Relaxed structures from a DFT study of SiH2(NEt2)2 adsorbed on bare β-Si3N4(0001)

They can include metastable forms and reference structures, such as a clean host or a free molecule. Learned potentials proposed many of the starting structures, and made any amorphous part.

A slab (C8H40N62Si46), relaxed in r2SCAN+rVV10 with the first 60 atoms held:
156
Lattice="13.1581 0 0 -6.5791 11.3953 0 0 0 31" pbc="T T F"
H 10.907 0.976 5
H 6.859 1.361 5
H 1.971 1.461 5
H 4.328 4.775 5
H 0.28 5.159 5
H 8.55 5.26 5
H -2.251 8.573 5
H 6.859 8.957 5
H 1.971 9.058 5
H 4.546 1.866 5.36
H -0.657 2.727 5.36
H 9.268 3.005 5.359
H -2.033 5.664 5.36
H 5.922 6.525 5.36
H 2.689 6.803 5.359
H 4.546 9.463 5.36
H -0.657 10.323 5.36
H -3.89 10.602 5.359
N 8.772 0 6.197
Si 10.487 0.212 6.197
Si 7.731 1.379 6.197
Si 1.52 2.207 6.197
N -0.203 2.392 6.197
N 4.609 2.426 6.197
N 8.752 2.779 6.197
N 2.193 3.798 6.197
Si 3.908 4.011 6.197
Si 1.152 5.177 6.197
Si 8.099 6.006 6.197
N -1.97 6.225 6.197
N 6.376 6.191 6.197
N 2.173 6.577 6.197
N -4.386 7.597 6.197
Si -2.672 7.809 6.197
Si 7.731 8.975 6.197
Si 1.52 9.804 6.197
N -0.203 9.989 6.197
N 4.609 10.023 6.197
N -4.406 10.375 6.197
N 4.386 0 7.649
N 10.985 1.02 7.649
N 1.97 1.372 7.649
N 6.782 1.406 7.649
Si 5.059 1.591 7.649
Si -1.152 2.42 7.649
Si 9.251 3.586 7.649
N -2.193 3.799 7.649
N 4.406 4.818 7.649
N 0.203 5.205 7.649
N 8.549 5.171 7.649
Si -1.52 5.389 7.649
Si 5.427 6.218 7.649
Si 2.672 7.384 7.649
N 4.386 7.597 7.649
N -2.173 8.617 7.649
N 1.97 8.969 7.649
N 6.782 9.003 7.649
Si 5.059 9.188 7.649
Si -1.152 10.017 7.649
Si -3.908 11.183 7.649
N 8.772 0.002 9.106
Si 10.496 0.202 9.088
Si 7.747 1.4 9.064
Si 1.496 2.206 9.069
N -0.222 2.373 9.103
N 4.644 2.417 9.11
N 8.74 2.816 9.107
N 2.195 3.801 9.119
Si 3.922 3.982 9.068
Si 1.169 5.202 9.067
Si 8.069 6.01 9.063
N -1.926 6.221 9.11
N 6.341 6.165 9.113
N 2.169 6.617 9.115
N 8.761 7.596 9.12
Si -2.667 7.788 9.068
Si 7.735 9.005 9.121
Si 1.494 9.808 9.083
N -0.229 9.948 9.116
N 4.647 10.018 9.13
N -4.427 10.415 9.111
N 10.918 1.053 10.516
N 6.795 1.33 10.518
N 2.044 1.434 10.529
N 4.317 4.835 10.54
N 0.237 5.125 10.535
N 8.613 5.229 10.52
N -2.267 8.633 10.533
Si 5.07 1.565 10.623
Si -1.164 2.422 10.613
Si 9.253 3.601 10.625
N -2.191 3.808 10.593
Si -1.499 5.387 10.633
Si 5.411 6.203 10.63
Si 2.661 7.412 10.631
N 6.811 8.928 10.614
N 2.043 9.04 10.557
Si 5.102 9.19 10.608
Si -1.167 9.993 10.641
Si -3.909 11.176 10.639
N -2.192 11.383 10.594
N 4.388 7.617 10.666
Si 7.922 1.452 11.766
Si 1.355 2.34 11.774
Si 3.883 3.765 11.78
Si 1.378 5.236 11.774
Si 7.937 6.163 11.75
Si -2.723 7.569 11.764
Si 1.346 9.921 11.847
Si 10.47 0.307 11.987
N -0.223 2.407 12.016
N 4.655 2.388 12.038
N 8.741 2.808 12.018
N 6.354 6.117 12.013
N -1.915 6.211 12.037
N 2.186 6.595 12.031
Si 7.818 9.082 12.044
N -0.251 9.928 12.046
N 4.756 10.17 12.025
N -4.456 10.443 12.022
N 8.738 0.005 12.186
N -4.378 7.582 12.238
N 2.209 3.786 12.26
H 10.875 1.091 13.153
H 3.536 8.03 13.346
H 2.233 9.196 13.477
Si 5.333 10.113 13.631
N 6.891 9.105 13.759
H 5.758 7.322 13.856
C 3.068 8.67 14.092
H -3.319 9.389 14.149
H 7.438 7.115 14.223
H -5.173 10.859 14.213
H 5.816 11.375 14.201
C 6.584 7.761 14.409
H 1.698 7.121 14.573
N 4.01 9.617 14.61
C -5.34 9.898 14.692
H 9.269 0.658 15.002
C -4 9.251 14.987
C 2.341 7.817 15.109
H -4.066 8.192 15.231
H 1.59 10.722 15.359
H 7.255 10.06 15.612
H 3.064 7.245 15.696
C 2.476 11.254 15.711
H 1.727 8.404 15.791
H -3.566 9.766 15.847
C 3.672 10.321 15.85
C 6.308 7.783 15.903
H 4.55 10.9 16.149
H 5.983 6.777 16.176
H 5.513 8.471 16.182
H 7.195 8.007 16.495
H 3.494 9.593 16.649
H 8.815 0.306 16.677
